DFT results

Within transition-state theory on CCSD(T)//PBE0-D3(BJ), the gas-phase reaction Sn(vinyl)Cl3 → SnHCl3 + C2H2 (remark: not checked against measurements) is found to have a log10 of the high-pressure rate constant in s⁻¹ (200 °C) of -26.8, a log10 of the high-pressure rate constant in s⁻¹ (300 °C) of -19.7 and a log10 of the high-pressure rate constant in s⁻¹ (400 °C) of -14.7. A Ga atom (bonded to 4 O at 1.81 to 1.94 Å) in amorphous phase of In-Ga-Zn-O with 1:3:2 cation stoichiometry (undefected host, quenched structure no. 3) was studied in r2SCAN meta-GGA (remark: such values missed their lab check; a learned potential made the glass), where its quadrupole coupling C_Q of ⁷¹Ga equals -17.7 MHz and its field-gradient asymmetry η equals 0.49. B-doped wurtzite AlN with B on 16.7% of cation sites ((0001) film, +2% epitaxial strain, one Al40B8N48 SQS supercell) was studied in r2SCAN+rVV10, where its mean Bader charge of Al equals 2.50 e, its mean Bader charge of B equals 2.17 e and its mean Bader charge of N equals -2.44 e. the reaction MoOCl4* → MoOCl3* + Cl* on Si-terminated hexagonal MoSi2(10-11) was studied in optB88-vdW//rev-vdW-DF2 (remark: the same calculation in rev-vdW-DF2 missed its lab check; it probably has a faster way to split), where its activation barrier from the adsorbed reactant equals 0.14 eV and its energy of the transition state relative to the gas-phase reactant equals -3.12 eV. An O atom (bonded to 1 In, 1 Ga and 1 Zn; 3.49 Å from the defect) at an O vacancy holding one H (charge +1; as H on metal; the missing O was bonded to 1 In and 2 Zn; nearest metals Zn at 1.8 Å, In at 2.2 Å, Zn at 2.9 Å, Ga at 3.1 Å and Ga at 3.2 Å) in InGaZnO4 in a low-density amorphous state at 5.24 g/cm³ was studied in r2SCAN meta-GGA (remark: such values missed their lab check; a learned potential made the glass), where its quadrupole coupling C_Q of ¹⁷O equals 4.74 MHz and its field-gradient asymmetry η equals 0.59. Within r2SCAN meta-GGA, interstitial W in wurtzite AlN [P63mc] (remark: the guest may have taken a host atom's site) is found to have a distance from the W atom to its nearest neighbour, N (charge +5) of 1.83 Å and a distance from the W atom to its nearest neighbour, N (charge +4) of 1.93 Å. Within HSE06 on r2SCAN geometries, an O atom (neighbours Ga at 2.02 Å (which has 5 O), In at 2.07 Å (4 O), In at 2.11 Å (5 O); 2.94 Å from the defect) at an O vacancy (charge +1; the missing O was bonded to 4 In; nearest metals In at 2.1 Å, In at 2.2 Å, In at 2.4 Å, In at 2.5 Å and Ga at 3.4 Å) in a-In-Ga-O (cation ratio In:Ga = 2:1) (remark: a learned potential made the glass; it may ionize in a larger cell; this form is never the stable one in HSE06) is found to have a net s spin on the atom (in its PAW sphere) of 0.007 electrons and a net p spin on the atom (in its PAW sphere) of 0.061 electrons. Within r2SCAN meta-GGA, an In atom (bonded to 6 O; 3.89 Å from the defect) at an O vacancy (charge +2; the missing O was bonded to 3 In; nearest metals In at 2.1 Å, In at 2.2 Å, In at 2.3 Å, In at 3.2 Å and In at 3.3 Å) in amorphous phase of In-Ga-Zn-O with 3:1:1 cation stoichiometry (remark: such values missed their lab check, which had only other elements; a learned potential made the glass; the sign means little, as η is near 1) is found to have a quadrupole coupling C_Q of ¹¹⁵In of -180 MHz and a field-gradient asymmetry η of 0.97. Within HSE06 hybrid DFT, Au replacing Si in β-Si3N4 (total spin moment of 1 μB in the -2 charge state and 0 μB in the -3 charge state) (remark: such energies were too low in their lab check) is found to have a vertical emission energy if radiative (electron capture at charge -2) of 1.50 eV, a vertical photoionization energy (electron release from charge -3) of 3.36 eV, a vertical emission energy if radiative (hole capture at charge -3) of 2.41 eV and a vertical photoionization energy (hole release from charge -2) of 4.27 eV. Within r2SCAN meta-GGA, an In atom (neighbours O at 2.07, 2.08 and 2.10 Å; H at 1.71 Å; nearest metal In at 3.15 Å; 1.71 Å from the defect) at an O vacancy holding one H (charge +1; as H on metal; the missing O was bonded to 4 In; nearest metals In at 1.9 Å, In at 2.3 Å, In at 2.3 Å, In at 2.4 Å and In at 3.8 Å) in amorphous phase of In-Ga-Zn-O with 5:1:6 cation stoichiometry (remark: such values missed their lab check, which had only other elements; a learned potential made the glass) is found to have a quadrupole coupling C_Q of ¹¹⁵In of -368 MHz and a field-gradient asymmetry η of 0.80. Within HSE06 hybrid DFT, Se replacing O in bixbyite In2O3 (remark: a further charge may be stable) is found to have a lowest stable charge of 0.00 e. Within r2SCAN+rVV10, a single Co adatom on one layer of pseudomorphic W on Mo(110) (remark: this method missed its lab check on metal adatoms; functionals disagree on its spin; the added element's arrangement is assumed) is found to have an adsorption energy from the free atom (negative if bound) of -4.606 eV. A Ta atom (in Cl4Ta; bonded to 4 Cl, and to 2 O of the surface) of the adsorbed product of the step O-H* + TaCl5 → O-TaCl4* + HCl on surface-hydroxylated m-HfO2(-111) (2.3 OH_t and 2.3 OH_br per nm²) (areal coverage of 0.76 per square nanometer) was studied in HSE06 ΔSCF on r2SCAN+rVV10 geometries (remark: not checked against measurements; the product may have lower forms; less sure for a transition metal in a compound), where its core-level Ta 4f7/2 binding-energy shift (relative to Ta bonded to 5 Cl in gaseous TaCl5) equals -2.27 eV. interstitial C at the coincidence interface of C54 TiSi2(001) with bcc Ta(110) (1.18 nm² of interface per impurity atom, 6:15 surface cell coincidence, in-plane misorientation 10.7°, Ta slab strained by 1.6% and 0.2%, a axis shortest and c axis longest) was studied in r2SCAN meta-GGA (remark: this method missed its lab check; an idealized interface, with no sites tried inside the Ta; the conductor would break within itself first), where its Rice-Wang change in the work of separation per solute atom (negative if embrittling) (solute on the Ta fracture surface) equals -0.30 eV and its change in the work of separation per area (solute on the Ta fracture surface) equals -0.04 J/m². Within optB86b-vdW on r2SCAN geometries, Co replacing Nb in C1 Nb1 [#225] (remark: not checked against measurements) is found to have a solution energy (against bulk Co and bulk Nb) of 3.78 eV. SF4 on α-cristobalite SiO2(101) with 2.4 trimethylsiloxy and 2.4 OH groups per nm² (molecularly adsorbed at 0.61 per nm²) was studied in r2SCAN+rVV10 (remark: not checked against measurements; distant slab atoms move, so it may depend on the cell's size; one of several forms of this termination; at best metastable, as a reacted form is lower in r2SCAN+rVV10), where its adsorption energy (negative if bound) equals -0.51 eV. The migration of a lattice Al atom into a neighboring V_Al site in Al3 Hf1 [#139] (D0_22 phase, 2.96 Å hop of Al from Wyckoff position 2b to Wyckoff position 4d, jump vector (0, -0.5, 0.25) in fractional coordinates) was studied in RPBE (remark: not checked against measurements), where its energy barrier equals 0.63 eV and its energy barrier of the reverse jump equals 1.10 eV. Within LC-ωPBE-D3(BJ)/SMD//B3LYP-D4 with no outer waters, the aqueous conversion of [Co(C4H3O6)(H2O)3]⁻ (octahedral, quartet, ligand bound by 1 alcohol O, 1 alcohol OH and 1 carboxyl O, protonated at coordinated alcohol O) to [Co(C4H3O6)(H2O)4]⁻ (octahedral, quartet, ligand bound by 1 alcohol O and 1 alcohol OH, protonated at coordinated alcohol O) (balanced by liquid water; ligand, in any protonation state: L-tartrate) (remark: not checked against measurements) is found to have a standard Gibbs energy change at 25 °C of 18.8 kJ/mol. yttrium–titanium co-doped tetragonal HfO2 (P42/nmc), on 12.5% and 6.25% of cation sites respectively, with 3.12% of O sites vacant as compensation (cell and ions relaxed to zero stress, single Hf26Y4Ti2O62 SQS cell) was studied in HSE06 hybrid DFT (remark: not checked against measurements; the tetragonal cell is distorted, and is tetragonal only on average), where its theoretical band gap (counting any defect levels) equals 5.1 eV. The metal atom (of those within 4 Å) whose 1s level changes most at interstitial H (charge +1) in a-In-Ga-O (cation ratio In:Ga = 3:1) was studied in r2SCAN ΔSCF (remark: not checked against measurements; a learned potential made the glass; some sites include a lasting rearrangement of the glass), where its scatter (1σ) of the core-level In 3d binding-energy shift (over 12 sites where that is In) equals 0.32 eV. HfO2:Ti (12.5 cat%) in the monoclinic P21/c phase (in-plane cell vectors of the polar phase's (001) plane scaled by 0% biaxial strain, own orientation of lowest energy, one special quasi-random Hf28Ti4O64 cell) was studied in r2SCAN meta-GGA (remark: not checked against measurements), where its mean static permittivity (at fixed strain) equals 20.4, its static permittivity normal to the film (at fixed strain, with its long axis along the film's normal and its twofold axis in the film's plane) equals 16.4, its mean optical permittivity equals 4.84, its lowest principal static permittivity (at fixed strain) equals 15.7, its middle principal static permittivity (at fixed strain) equals 22.3 and its highest principal static permittivity (at fixed strain) equals 23.2. Within ωB97M-V//r2SCAN+rVV10, the reaction ScCl* + 2 F* → Sc vacancy + ScF2Cl(g) at a top Sc atom (originally bonded to 5 F) on ScF3(100) slab at its fivefold-coordinated site (1.62 nm² surface cell) (remark: not checked against measurements; the vacancy's form may be peculiar to r2SCAN+rVV10) is found to have a desorption energy of the etch product of 5.57 eV. Within ωB97M-V//ωB97X-D3(BJ), gaseous Ni(CO)3(OH2) (name: aquatricarbonylnickel) is found to have a change in the cation's energy on relaxing from the neutral's geometry of -0.80 eV and a change in the anion's energy on relaxing from the neutral's geometry (the anion is in loosely held pieces) of -0.95 eV. Within r2SCAN meta-GGA, a dangling bond on twofold Si-coordinated N with H added near the Si2N2O/Si(001) interface (z = 0.4 Å into amorphous Si2N2O, with z = 0 at interface 1) (remark: one site in one model; one charge is only metastable; a lower structure may be missing; its depth differs with its charge; the same calculation in HSE06 missed its lab check) is found to have a transition level above valence band of Si (+2/+1) of -0.22 eV and a transition level above valence band of Si (+2/0) of -0.44 eV.